First-principles data

compound  symmetry  case  theory  remark  result
Si(001)-(2×1)-Cl surface with the in-plane lattice strained −1.5% from its unstrained value  -  reaction SiCl2(g) + Cl* → SiCl3* (insertion in a surface bond) at a surface Si atom, surface supercell of 2.29 nm²  transition-state theory on HSE06-D3(BJ)//r2SCAN+rVV10  not checked against measurements  base-10 logarithm of the per-site rate (s⁻¹, per free site) of barrier crossing from the gas at 1 Torr and 400 °C 0.4; base-10 logarithm of the per-site rate (s⁻¹, per free site) of barrier crossing from the gas at 1 Torr and 600 °C 0.6; base-10 logarithm of the per-site rate (s⁻¹, per free site) of barrier crossing from the gas at 1 Torr and 800 °C 0.8; base-10 logarithm of the per-site rate (s⁻¹, per free site) of barrier crossing from the gas at 1 Torr and 1000 °C 1.0; log10 of the rate constant in s⁻¹ from the adsorbed state at 400 °C 8.6; log10 of the rate constant in s⁻¹ from the adsorbed state at 600 °C 9.3
SiBr2CH3 adsorbed on the W (110) facet  -  -  optB88-vdW//rev-vdW-DF2  the same calculation in rev-vdW-DF2 missed its lab check; some starts fell apart, so it may be short-lived  formation energy ΔE_f with respect to gaseous CH4, SiH4, HBr and H2 -3.63 eV
P21/c monoclinic phase of ZrO2 with N dopants at 3.12% of anion sites and charge-neutralizing O vacancies at 1.56% of sites  -  Zr32O61N2 supercell, cell shape and volume relaxed to zero stress  HSE06 on r2SCAN+rVV10 geometries  not checked against measurements  calculated E_gap (counting any defect levels) 4.83 eV
polar orthorhombic (Pca21) Hf0.5Zr0.5O2 with Si on 3.12% of the cation sites  -  stress-free, one quasi-random Zr16Hf15SiO64 cell, uniform polarization reversal with the polar and spacer layers swapping roles  HSE06 on r2SCAN+rVV10 geometries  not checked against measurements; may be too low, as this method's own top may lie elsewhere; another path to the same state is lower  polarization reversal barrier 35.7 meV per formula unit
Si–O bond cleavage in Si(OSiH3)(OH)2-OH (a cluster model of SiO2) by F⁻ in aqueous solution  -  3 additional explicit H₂O, etchant at 1 mol L⁻¹, associative reaction path  DLPNO-CCSD(T)/CBS//B3LYP-D4 plus ωB97M-V/SMD solvation  this method missed its lab check  Gibbs energy of activation at 25 °C taken as the largest increase from the reactants or any preceding minimum 83.9 kJ mol⁻¹; log10(k_Eyring/s⁻¹) per bond at 25 °C with 1 mol/L etchant -1.9
m-zirconium dioxide  -  Hg_Zr defect, spin state with total moment 1 μB for defect charge -1 and 0 μB for defect charge -2  DD-r2SCAN  one charge is never the lowest (negative U); the carrier changes its orbital on the way; the host also self-traps holes; from an extrapolated curve; such barriers missed their lab check, and real ones can be far lower  ΔE_b for hole capture, q = -2 (classical, from potential energy curves along the configuration coordinate) 0.20 eV
α-quartz SiO2  P3221  F on O's site next to a vacancy of O, charge 0, spin 1/2, about C1 symmetry, nucleus: Si with 2 O at 1.65 Å and 1 Si at 2.40 Å, part of the defect and with the most spin  r2SCAN on HSE06 geometries  the isotropic part lacks core polarization  ²⁹Si a_iso -641 MHz; ²⁹Si anisotropic hyperfine parameter b (with A∥ = a + 2b) -67.4 MHz
ZnBr* + * → Zn* + Br* on Mo(110), with * a surface site  -  -  optB88-vdW//rev-vdW-DF2  this method puts whole depositions too far uphill  ΔE_rxn (species adsorbed separately) -0.58 eV
gas-phase reaction WCl5(NCO) → WCl5 + NCO  -  -  CCSD(T)//PBE0-D3(BJ)  not checked against measurements; spin-orbit coupling is treated only roughly  ΔH_diss(298 K) of the bond 241.4 kJ mol⁻¹
hafnium mononitride  Fm-3m  randomly placed H atoms on N sites, N-site fraction 12%, overall site fraction 5.8/100  GGA-PBEsol  -  r.m.s. atomic displacement √⟨u²⟩ relative to the lattice sites 0.03 angstrom; largest principal strain against the perfect crystal at equal volume (in any cell, uncertain by up to 2 points) 0.2 %
monoclinic HfO2  P21/c  interstitial N  HSE  a lower state may be missing; a charge may not be stable; this method missed its lab check on levels  ZPL (e⁻ capture at q = 0) 3.11 eV; reorganisation energy λ for electron capture by a centre of charge 0 1.67 eV; emission peak energy for radiative electron capture in charge state 0 1.44 eV; luminescence band width at 300 K for capture of an electron by the defect with charge 0 0.81 eV
acac-release step SiH3OC(CH3)(CHC(CH3)(O))* ⟶ acac* + SiH3* at the Rh(211) surface  -  acac: acetylacetonate  r2SCAN+rVV10//rev-vdW-DF2  the same calculation in rev-vdW-DF2 missed its lab check; a lower, chelated state may have been missed; the path may rise further; it probably has a faster way to split; only an estimate, as no saddle converged; the slab's lower magnetic state isn't used; further bonds break past the saddle  activation barrier relative to the adsorbed reactant 0.12 eV